Computed values

Task: estimate the r2SCAN meta-GGA result for a Si3≡C• dangling bond near the SiO2/4H-SiC polar-face interfaces, model 3 (0.8 Å into the 4H-SiC from interface 2, the C face, (000-1), of 4H-SiC against SiO2, total charge 0, reaction: C• + H2 → C-H + H) (remark: one path at one site in one model; the same calculation in HSE06 missed its lab check).
Answer: E_a,fwd 0.07 eV, reverse barrier 0.18 eV and reaction energy -0.11 eV

Q: What does scalar-relativistic Hartree-Fock give for a free pair of neutral fluorine and silicon atoms (lowest state found, classical two-body scattering using the repulsive portion of V(R), COM collision energy) (remark: not checked against measurements)?
A: The diffusion cross section at 100 eV is 2.09 Å², the diffusion cross section at 300 eV is 1.18 Å², the diffusion cross section at 1000 eV is 0.479 Å² and the diffusion cross section at 3000 eV is 0.191 Å².